Calculated properties

| compound | system | functional | remark | charge state of lowest formation energy for E<sub>F</sub> at the WSe<sub>2</sub> monolayer VBM [e] | equilibrium charge state (E<sub>F</sub> at the 1L-WSe<sub>2</sub> CBM) [e] |
|---|---|---|---|---|---|
| missing Se atom near the interface between an h-BN overlayer and monolayer WSe<sub>2</sub> | d = 1.6 Å from interface 1 into ML WSe<sub>2</sub> | HISS | one site in one model; shallow levels aren't counted; includes a wider rearrangement of the stack | 0.00 | -1 |